{"formula": "LaHTeS", "sg": "Pm", "xc": "DFT (PBEsol)", "E_f [eV/atom]": -1.11}
{"formula": "K3ClBr2", "sg": "P-3m1", "case": "1 GPa", "xc": "optB88-vdW", "volume per atom [Å^3/atom]": 32.4}
{"formula": "IrSiTe", "sg": "P21/c", "xc": "r2SCAN meta-GGA", "unit-cell parameter a [Å]": 6.358, "cell parameter along the b axis [Å]": 6.290, "c-axis lattice parameter [Å]": 6.362, "ρ [g cm⁻³]": 9.905, "mean nearest-neighbor separation [Å]": 2.464, "cell angle beta (conventional cell) [degrees]": 113.5}
{"formula": "ordered HgS0.75Se0.25", "sg": "I4/mmm", "xc": "vdW-DF-C09", "frequency of the lowest Γ-point optical mode (negative values denote imaginary frequencies) [1/cm]": 29.58}
{"formula": "K2CaTa2O7", "sg": "I4/mmm", "xc": "HSE06 hybrid DFT", "calculated band gap [eV]": 3.53}
{"formula": "Hf2Ti2CN3", "sg": "P3m1", "xc": "DFT (PBEsol)", "c33 [GPa]": 584.2, "c44 [GPa]": 103.9, "VRH Poisson's ratio": 0.262, "polycrystalline longitudinal elastic wave velocity v_l [km/s]": 6.877, "polycrystalline shear wave velocity [km/s]": 3.908, "Debye temperature derived from elastic moduli [K]": 589.1}
{"formula": "NiB", "sg": "I41/amd", "xc": "r2SCAN meta-GGA", "density of states within about 0.2 eV of the Fermi energy [states/eV per atom]": 0.552, "total energy with respect to the Cmcm structure [meV per atom]": 18.06}
{"formula": "NbRuRhAl", "sg": "I-4m2", "case": "on the lattice of NbRuNiAl", "xc": "DFT (PBEsol)", "frequency of the lowest Γ-point optical mode (negative values denote imaginary frequencies) [1/cm]": 166.6}
{"formula": "AgBC4N4", "sg": "P-43m", "case": "-3% [001] uniaxial strain", "xc": "SevenNet-l3i5 (machine-learned potential)", "strain energy [meV per atom]": 0.481, "axial stress under uniaxial loading (tensile positive) [GPa]": -0.262}
{"formula": "ordered AlP0.75Sb0.25", "sg": "Amm2", "case": "+2% [100] uniaxial strain", "xc": "HSE06 hybrid DFT", "calculated minimum direct energy gap [eV]": 1.259}
{"formula": "Ta8AlGaGe2", "sg": "P422", "case": "-2.4% biaxial strain in the (001) plane", "xc": "r2SCAN meta-GGA", "ε_zz (z normal to the (001) plane) [%]": 2.396}
{"formula": "NaMgBN2", "sg": "I-4m2", "case": "-2.25% axial strain along [001] at fixed cross-section", "xc": "MVS", "calculated minimum direct energy gap [eV]": 3.542}